Within PET-OMat-S (machine-learned potential), Ge4SnS3Te2 (space group I4mm) is found to have a mean atomic volume of 25.7 Å³/atom. tetragonal VGeSi (space group I4mm) was studied in r2SCAN, where its mean atomic volume equals 13.5 Å³/atom.